| crystal | symmetry | case | functional | result |
|---|---|---|---|---|
| Co4Fe4NiPt | Amm2 | - | DFT (PBEsol) | net spin moment 1.73 μ_B/atom |
| CaPb2Te3 | P-3m1 | using the SrPb2Te3 cell parameters | hybrid DFT (HSE06) | mean distance to the closest neighbouring atom 3.282 Å; ⟨d⟩ from the Ca site to its 6 NNs 3.262 Å |
| Co3Ni3W2 | R32 | (0001) biaxial strain, ε = +1.5% | MVS | average DOS within approximately ±0.2 eV of the Fermi level 0.774 states/eV per atom |
| AlGaO3 | Cmcm | - | DFT (PBEsol) | average volume per atom 8.8 Å3/atom |